Calculated properties

With r2SCAN+D4, we obtain for C3O6N8 [P2_12_12] a ΔEf of 0.2 eV per atom. Calculations on SrCu2Ga [R-3m] with r2SCAN+rVV10 yield a ΔEf of -0.3 eV per atom.